Calculated properties

crystal	symmetry	system	method	mean P–Si distance (defect P to 3 Si neighbours) [Å]	net spin magnetic moment [μB]
4H-SiC	P63mc	P on C's site next to Sc on Si's site, 4H polytype, charge 0, C3v symmetry	r2SCAN	2.137	0